{"formula": "tetragonal Ca₄BiTe₂Br", "sg": "I4/mmm, No. 139", "case": "Se substituting for Te, 1 out of 10", "xc": "r2SCAN+D4", "substitution energy [eV]": -0.64}